{"formula": "amorphous In-Ga oxide (In:Ga = 1:2)", "case": "O atom (bonded to 1 In and 2 Ga at 1.84 to 2.09 Å), defect-free, quenched sample 5", "xc": "r2SCAN with semicore states", "remark": "such values missed their lab check; a learned potential made the glass", "C_Q (e²qQ/h) of ¹⁷O [MHz]": 5.43}
{"formula": "Ga₂O₃ (amorphous)", "case": "O atom (bonded to 3 Ga; 2.92 Å from the defect) at an O vacancy holding one H (charge -1; as H on metal; the missing O was bonded to 3 Ga; nearest metals Ga at 1.5 Å, Ga at 1.8 Å, Ga at 2.2 Å, Ga at 3.3 Å and Ga at 3.4 Å)", "xc": "HSE06 on r2SCAN geometries", "remark": "such values missed their lab check; a learned potential made the glass; metals trap two of the electrons", "C_Q (e²qQ/h) of ¹⁷O [MHz]": 6.08}
{"formula": "non-crystalline Ga-Zn oxide of metal composition Ga:Zn = 2:1", "case": "O atom (bonded to 2 Ga and 1 Zn; 2.96 Å from the defect) at interstitial H (charge -1; as a hydroxyl; nearest metals Ga at 2.4 Å, Ga at 2.4 Å, Ga at 2.7 Å, Zn at 2.8 Å and Ga at 3.1 Å)", "xc": "LAK on r2SCAN geometries", "remark": "such values missed their lab check; a learned potential made the glass; metals trap two of the electrons; includes a lasting rearrangement of the glass", "C_Q (e²qQ/h) of ¹⁷O [MHz]": 5.32}
{"formula": "amorphous In-Ga-Zn oxide (In:Ga:Zn = 1:2:1)", "case": "O atom (bonded to 3 In and 1 Ga; to 2 In and 1 Ga without the defect; 3.10 Å from the defect) at an O vacancy holding two H (charge +2; as one H on metal and a hydroxyl; the missing O was bonded to 2 In, 1 Ga and 1 Zn; nearest metals Zn at 2.0 Å, In at 2.2 Å, In at 2.3 Å, Ga at 2.5 Å and In at 3.4 Å)", "xc": "DFT-r2SCAN", "remark": "such values missed their lab check; a learned potential made the glass; the sign means little, as η is near 1", "C_Q (e²qQ/h) of ¹⁷O [MHz]": 2.41, "ηQ": 0.91}